crystal; symmetry; system; theory; remark; result
Ti2SnN; -; (11-20) film, about 8 Å thick (on the ordered crystal's own axes); PBEsol; -; "lattice constant a 5.324 Å; lattice constant b 7.062 Å; mean distance to the nearest neighbour 2.207 Å; height between the outermost atoms 6.600 Å"
S2TeZn3; Imm2, no. 44; (100) facet, 9.9 Å thick layer; r2SCAN+SOC; -; ionization energy 5.88 eV
AcAsOZn; P4/nmm, no. 129; -; MACE-MPA-0 (machine-learned potential); -; "elastic constant C44 31.47 GPa; Poisson's ratio (Hill average) 0.285; longitudinal speed of sound in a polycrystal 3.880 km/s; transverse speed of sound in a polycrystal 2.128 km/s; elastic Debye temperature 259.4 K"
MnRh5Se8; I-4m2, no. 119; neutral H_i defect, periodic cell with 28 atoms; PBEsol; -; "density of states within about 0.4 eV of the Fermi level 0.455 states/eV per atom; spin polarisation near the Fermi level 8.22 %; net spin moment of the cell 5.343 μB; largest spin moment on one atom 3.292 μB"
ordered Hf3In0.5Al0.5; P4/mmm, no. 123; neutral V_Hf defect (next to 8 Hf and 4 In), relative to the pure elements, supercell of 32 atoms; r2SCAN; -; defect formation energy 2.08 eV
tau-Al3B6Co20; -; Br_B defect, 1 of 6 replaced; r2SCAN; doubtful; net spin moment of the cell 24.12 μB
NiSn3; P63/m, no. 176; (0001) facet, 4.0 Å thick layer; PBEsol; -; density of states within about 0.2 eV of the Fermi level 1.170 states/eV per atom
CaIr2In7; I4/mmm; neutral In vacancy (12-fold site), 30-atom cell, from the pure elements; optB88-vdW; doubtful: it includes the strain energy of another functional's geometry; defect formation energy 1.06 eV
Ni9Ti2Zn; P4/mmm, no. 123; neutral Ti_Zn defect, periodic cell with 48 atoms; r2SCAN; -; "mean outward shift of the defect site's first shell of neighbours 0.005 Å; largest shift of a host atom 0.026 Å"
bixbyite In2O3; Ia-3; Co substituting for In (site 1 of 2), 1 in 16; r2SCAN; -; "lattice constant a 10.11 Å; mean distance from the doped site to its 6 nearest neighbours 2.054 Å; change in volume per atom -1.498 %"
Na2SeS; P63mc; -; PBEsol; -; energy of formation -0.81 eV/atom
CuMnPt3; Cmcm, no. 63; (010) facet, 9.2 Å thick layer; PBEsol; not the ground state; net moment 0.75 μB/atom
InPd2Zr; -; (110)-oriented slab, approximately 9 Å thick, with Cd on the outermost In sites; PBEsol; -; calculated band gap 0.00 eV
ordered Mg0.125Cd0.875Te; R3m, no. 160; Sb_Te defect (site 2 of 8), 1 of 24 replaced; r2SCAN+rVV10+SOC; doubtful: it includes the strain energy of another functional's geometry; substitution energy 1.67 eV
Mn5Fe2Ni3; P4/mmm; -; LDA; -; "density of states within about 0.2 eV of the Fermi level 1.109 states/eV per atom; spin polarisation near the Fermi level 15.79 %; largest spin moment on one atom 3.262 μB"
CoO6Pt2; -; (10-10)-oriented slab, thickness: approx. 13 Å, indexing: ordered cell; HSE03; -; largest spin moment on one atom 3.090 μB
theta-TaN; P-6m2; Ga substituting for Ta, 1 in 18; r2SCAN+SOC; -; density of states within about 0.4 eV of the Fermi level 0.219 states/eV per atom
CaH4KRb; I4mm, no. 107; (100) facet, 11.0 Å thick layer; HSE06; -; "distance between the film's outermost nuclei 9.094 Å; shortest distance between two atoms 2.186 Å"
Cu2F2SSeSr2; P4mm, no. 99; Mn_Cu defect, 1 of 8 replaced; PBEsol; -; "net spin moment of the cell 4.074 μB; largest spin moment on one atom 3.372 μB"
MoS3Se5W2Zr; Pm, no. 6; -; GAM; -; density of states within about 0.4 eV of the Fermi level 0.326 states/eV per atom
CdHg2S3; I-4m2, no. 119; neutral S_i defect, relative to the pure elements, supercell of 30 atoms; r2SCAN+D4; -; defect formation energy 1.11 eV
In2HfO5; Cmcm; -; MACE-MPA-0+D3(BJ) (machine-learned potential); -; energy of formation -2.47 eV/atom
AsBaO5Sc; C2/c, no. 15; neutral V_Sc defect, periodic cell with 32 atoms; r2SCAN+D3(BJ)-ATM; -; "net spin moment of the cell 3 μB; largest spin moment on one atom 0.817 μB"
ordered SnS0.5Se1.5; P2/m, no. 10; two-dimensional structure, 2-layer stack; LDA; -; electron affinity 5.54 eV